[r2SCAN+rVV10//rev-vdW-DF2] cleavage of adsorbed TiNCl3 into adsorbed TiCl3 and one N adatom on the (N,Ti)-terminated (100) face of TiN (remark: the same calculation in rev-vdW-DF2 missed its lab check): activation energy from the adsorbed reactant = 2.76 eV
[rev-vdW-DF2] bare m-HfO2(001) surface, ordered monolayer of the sulfonic acid C8H18O3S (R-SO3H → RSO3* + H*, R = octyl, H* on a surface anion), coverage 2.53 molecules nm⁻², 2 per surface cell (remark: not checked against measurements; includes a rearrangement of the surface): average reaction energy per adsorbate (uncoated surface and gas as reference, negative = favourable) = -3.54 eV, monolayer formation energy per unit area from the uncoated surface and the gas (negative if favourable) = -9.0 eV/nm²
[HSE06 on r2SCAN geometries] silicon carbide (P63mc), single Shockley stacking fault (1SSF) (3,1) on the (0001) plane, polytype 4H, Zhdanov indices towards the silicon face, free electron carrier density 10×10²⁰ cm^-3 (remark: not checked against measurements; the cell has little or no gap): fault energy per unit area = -44.4 mJ/m²
[r2SCAN+rVV10] single Al atom on free-standing graphene with a six-atom vacancy (one ring removed) whose 6 edge atoms are substituted by N, landing site, 66 atoms in the sheet supercell: work function Φ from the vacuum level on the atom's side = 4.17 eV
[LAK on r2SCAN geometries] amorphous InGaZnO4 (a-InGaZnO4), O atom (bonded to 2 In and 1 Zn; 2.91 Å from the defect) at an O vacancy (charge 0; the missing O was bonded to 2 In, 1 Ga and 1 Zn; nearest metals In at 1.8 Å, Zn at 1.9 Å, Ga at 2.2 Å, In at 2.7 Å and Zn at 3.2 Å) (remark: such values missed their lab check; a learned potential made the glass): C_Q (e²qQ/h) of ¹⁷O = 4.84 MHz
[r2SCAN with HSE06 band edges] silicon, substitutional Pt (remark: a charge may not be stable): most positive stable charge = 2 e
[DFT (LDA)] O-deficient, N-doped monoclinic HfO2 (P21/c), 6.25% of anion sites holding N and 3.12% of O sites empty for charge neutrality, Hf32O58N4 supercell, zero stress: direction-averaged clamped-strain static permittivity = 17.4, smallest principal component of the clamped static dielectric tensor = 15.1, intermediate principal clamped static permittivity ε^S = 18.1, ε_max^S (static, largest principal value) = 18.8
[DFT (LDA)] wurtzite AlN with Mg on 16.7% of the cation sites and Ti on 16.7% of the cation sites, (0001) film at +3% biaxial strain, one quasi-random Al32Mg8Ti8N48 cell (remark: not checked against measurements): a-axis lattice parameter = 3.263 Å, lattice parameter c = 4.755 Å
[harmonic transition-state theory on r2SCAN+rVV10//rev-vdW-DF2] reaction Ni(Cp)* → Ni(cyclo[CCHCHCHCH])* + H* on Ni(111) (remark: the same calculation in rev-vdW-DF2 missed its lab check on barriers; the barrier may be too low, as DFT didn't follow the whole path): log10 kf(200 °C) in s⁻¹ = 6.7, log10 kf(300 °C) in s⁻¹ = 7.6, log10 kf(400 °C) in s⁻¹ = 8.3, log10(k_rev/s⁻¹) at 300 °C, per site at unit coverages = 7.3
[r2SCAN-D4//PBE0-D3(BJ)] gas-phase reaction AlCl2(StBu) → AlCl2(SH) + Me2C=CH2 (remark: not checked against measurements): ΔH‡ (298 K), one step = 174.7 kJ mol⁻¹
[DFT-PBEsol] Cl at the coincidence interface of Rh(111) with O-terminated α-quartz SiO2(0001), one solute atom per 0.81 nm², matched at 13:4 surface cells, rotated by 13.9°, SiO2 strained by -1.5% and -1.5% (remark: the same calculation in r2SCAN missed its lab check; an idealized interface, with no sites tried inside the SiO2; a lower, rearranged form isn't counted; the fracture surfaces are metastable; the bare oxygen-rich face may have a lower form): change in Griffith work of interfacial separation per solute atom (Rice-Wang, negative if embrittling), solute on the rhodium fracture surface = -3.69 eV
[PBE0-D3(BJ)//ωB97X-D3(BJ)] gas-phase dissociative electron attachment e⁻ + Zr(MeCp)Me → ZrMe⁻ + MeCp (remark: not checked against measurements): 0 K thermochemical limit for the reaction = 3.86 eV
[DFT (r2SCAN)] amorphous In-Ga-O with In:Ga = 1:5, interstitial H (charge 0; as a hydroxyl; nearest metals Ga at 2.1 Å, Ga at 2.4 Å, In at 2.7 Å, Ga at 2.7 Å and Ga at 3.3 Å) (remark: not checked against measurements; a learned potential made the glass; this form is never the stable one in HSE06): second-moment width √M2 of the full In, Ga and H ESR hyperfine envelope = 115.3 mT, rms EPR linewidth ΔB_rms (whole pattern, In, Ga and H hyperfine structure, top-contributing nucleus left out) = 12.4 mT, unpaired-spin participation ratio relative to the cell size (about 180 atoms) = 0.026
[ωB97M-V//ωB97X-D3(BJ)] gaseous SH(NEtMe), name: (ethylmethylamido)hydridosulfur (remark: not checked against measurements; spin-contaminated): VDE of the anion (dissociated into weakly bound fragments) = 2.64 eV
[r2SCAN+rVV10] one He atom on free-standing monolayer 1H-WSe2 with two Se vacancies, one in each face and as close as they can be (remark: r2SCAN+rVV10 missed its lab check on the few such cases measured): energy of the physisorbed state relative to the separated adsorbate and surface = -0.021 eV
[scalar-relativistic LDA] an isolated pair of neutral K and Bi atoms, lowest electronic state found, classical scattering by the repulsive part of the potential, by centre-of-mass energy (remark: not checked against measurements): σMT(E = 100 eV) = 5.07 Å², σMT(E = 300 eV) = 3.06 Å², σMT(E = 1000 eV) = 1.61 Å², σMT(E = 3000 eV) = 0.828 Å²
[ωB97M-V//r2SCAN+rVV10] fluorinated β-Ga2O3(010) with 11.6 F/nm², reaction Ga* + 3 F* + 2 iPrOH(g) → Ga vacancy + GaF(OiPr)2(g) + 2 HF(g) at a top Ga atom (originally bonded to 3 F and 2 O), surface area of 1.37 nm² per cell (remark: r2SCAN+rVV10 missed its lab check on which materials etch; the surface is metastable, as it has a lower form): overall reaction energy per removed atom = 5.27 eV
[r2SCAN+rVV10] SiN:H (Si-rich, amorphous, H content 13 at.%, model Si52N56H16), reaction Si-N + H2 → Si-H + H-N of one molecule with one Si-N bond, at one 1.79 Å bond picked as typical, with the attacked Si bonded to 1 H, 2 N and 1 Si, and the leaving N to 3 Si at angles of 108° and 115° to the bond, at the transition state (remark: the glass is a bond-switching model; other bonds change too): partial-Hessian imaginary frequency (remaining host atoms fixed) = 1143 cm⁻¹, distance between the attacked Si and the leaving N = 2.19 Å, d(Si–H) between the attacked atom and the attacking atom from the molecule = 1.61 Å, H···H distance (attacking atom of the molecule to transferred atom) = 0.97 Å, d(N_leaving–H_transferred) = 1.40 Å
[DFT (r2SCAN)] Cu on the Al site at the Σ11 (113)[1-10] symmetric tilt grain boundary in L1_2 Al3Sc, Al-site substitution at the loosest site, GB area per solute 1.11 nm² (remark: not checked against measurements): energy change on moving the solute from a substitutional site in bulk Al3Sc to the segregation site = 0.12 eV
[r2SCAN+rVV10//rev-vdW-DF2] loss of one F atom from adsorbed SiHF2 to the W(110) surface, leaving SiHF* and F* (remark: the same calculation in rev-vdW-DF2 missed its lab check): activation energy from the adsorbed reactant = 0.32 eV
[harmonic transition-state theory on optB88-vdW//rev-vdW-DF2] *Nb(CH3)2Cl → *Nb(CH3)2 + *Cl on NbSi2(10-12) (Si-terminated) (remark: the same calculation in rev-vdW-DF2 missed its lab check on barriers; a bond is so stretched that an adsorbate may be little more than its pieces): log10(k_rev/s⁻¹) at 300 °C, per site at unit coverages = 9.0
[hybrid DFT (HSE06)] V_Ge near the SiO2/Si0.75Ge0.25(001) interface with Si0.75Ge0.25 coherently strained to Si, 2.1 angstroms inside the Si0.75Ge0.25 from interface 1, at a site with 1 Ge and 3 Si bonds (remark: one site in one model): total spin moment in charge state +1 = 1 μB, minimum Si-Ge distance across the vacancy (q = +1) = 2.48 Å, largest local magnetic moment by Hirshfeld analysis, on Si, charge state +1 = 0.49 μB
[LAK on r2SCAN geometries] amorphous mixed oxide of indium, gallium and zinc in the atomic proportions 3:2:1, O atom (bonded to 1 In, 2 Ga and 1 Zn; 3.18 Å from the defect) at an O vacancy (charge 0; the missing O was bonded to 2 In and 2 Ga; nearest metals In at 1.9 Å, Ga at 2.2 Å, In at 2.3 Å, Ga at 2.4 Å and In at 2.9 Å) (remark: such values missed their lab check; a learned potential made the glass): C_Q (e²qQ/h) of ¹⁷O = 3.01 MHz
[r2SCAN+rVV10] β-Si3N4(0001) with OH and NH coverages of 6.0 and 6.0 nm⁻², etch step (*N)2(*NH)Si(OH) + H2O(g) → (*N)2Si(OH)2···*NH2 (H2O adding across the Si-N back bond (to *NH)), simulation cell of 1.50 nm² (remark: the surface is metastable, as it has a lower form): Si-O distance at the transition state (a bond that the reaction forms) = 2.27 Å, N-H distance at the transition state (a bond that the reaction forms) = 1.06 Å, scissile O–H bond length in the transition structure = 1.52 Å, lower limit for the imaginary reaction-coordinate frequency of the activated complex = 304 cm⁻¹
[r2SCAN+rVV10] wurtzite AlN with Zn on 18.8% of the cation sites and compensating vacancies on 6.25% of the N sites, stress-free, one quasi-random Al39Zn9N45 cell: c-axis longitudinal speed of sound under open-circuit conditions = 9.49 km/s
[r2SCAN with semicore states] amorphous In-Ga-Zn oxide (In:Ga:Zn = 4:2:3), In atom (bonded to 6 O at 2.08 to 2.29 Å), defect-free, quenched sample 5 (remark: such values missed their lab check, which had only other elements; a learned potential made the glass): ¹¹⁵In quadrupole coupling C_Q (eQV_zz/h) = -273 MHz
[DD-PBE0 on HSE06 geometries] gallium nitride, Si–vacancy complex (Si_Ga–Vac_Ga), charge -1, spin 1/2, about C1 symmetry, nucleus: N with 4 Ga at 1.95 to 1.96 Å, 2.97 Å from the atom with the most spin: ¹⁴N Fermi contact hyperfine constant = 4.81 MHz, ¹⁴N dipolar HFCC A_dip (A∥ = A_iso + 2A_dip) = 2.12 MHz, CQ(¹⁴N) = 0.06 MHz, local spin population from Voronoi analysis = 0.037 electrons
[PBEsol + dilute-defect thermodynamics with r2SCAN vibrations] intermetallic Al2Lu (Fd-3m), lutetium antisite on the aluminum site paired with aluminum interstitial, lowest-energy configuration found (remark: not checked against measurements): log10 of the equilibrium defect site fraction (per lattice site) at 400 °C, on-stoichiometry = -30.4, log10 of the equilibrium defect concentration per lattice site at 400 °C with 0.2 at.% excess Al = -35.3, log10 of the equilibrium defect concentration per lattice site at 400 °C with 0.2 at.% excess Lu = -25.5
[r2SCAN+rVV10] ZrO2:Mg (Pca2₁, 3.12% cation-site substitution, 1.56% of O sites vacant for charge balance), in-plane cell vectors of the polar phase's (001) plane scaled by -1% biaxial strain, own orientation of lowest energy, one special quasi-random Zr31MgO63 cell (remark: not checked against measurements): shortest pseudocubic lattice parameter = 5.008 Å, median of the three pseudocubic lattice parameters = 5.126 Å, longest pseudocubic lattice parameter = 5.209 Å
[LAK with a full core hole on r2SCAN geometries] amorphous mixed oxide of indium, gallium and zinc in the atomic proportions 2:1:2, O atom (neighbours Ga at 1.90 Å (which has 4 O), Zn at 1.97 Å (4 O), Zn at 2.00 Å (4 O), Zn at 2.13 Å (5 O)), non-defective cell, melt-quench realization 3, spectrum broadened by 1 eV, photon energies calibrated using the experimental ZnO peak (remark: such values missed their lab check; a learned potential made the glass): onset energy of the oxygen K-edge NEXAFS spectrum at the 0.25 Mb level = 532.54 eV, normalized first moment of the O K-edge XAS spectrum over 528–548 eV = 538.50 eV, O K-edge XAS peak position (1st of 3 peaks) = 534.7 eV, O K-edge XAS peak position (peak 2 of 3) = 537.8 eV, energy position of peak 3 of 3 in the O K-edge absorption spectrum = 542.7 eV
[r2SCAN on r2SCAN+rVV10 geometries] N dopant on the O site at the 180° (010) domain wall in orthorhombic Pca2_1 Hf0.5Zr0.5O2, with the tetragonal pattern reversed and the polar layers in register, which is locally Pbca, cations ordered in planes that alternate along c, at +1% biaxial strain across the polar axis, charge -1, defect at (0.25, 0.75, 0.25) of the non-polar parent's cell, 3-fold O site, one defect per 53 Å² of wall (remark: not checked against measurements; uncorrected for its images' field, which can attract the wall): energy of attraction between the defect and the domain wall (negative if they repel) = 0.063 eV, magnitude of the defect energy difference between the two domains = 0.000 eV
[DFT (r2SCAN)] amorphous mixed oxide of indium, gallium and zinc in the atomic proportions 1:3:2, Ga atom (bonded to 4 O at 1.81 to 1.85 Å), defect-free, melt-quenched sample 7 (remark: such values missed their lab check; a learned potential made the glass; the sign means little, as η is near 1): ⁷¹Ga C_Q = -8.0 MHz, asymmetry parameter η of the electric field gradient tensor = 0.92